Simulation summary

CdMg2S2Se [R3m]
functional: PBEsol
bulk modulus: 54 GPa

strontium bismuth zirconium oxide SrBi2ZrO6 [R-3], in the CaBi2ZrO6 lattice
functional: r2SCAN
static dielectric constant: 42.3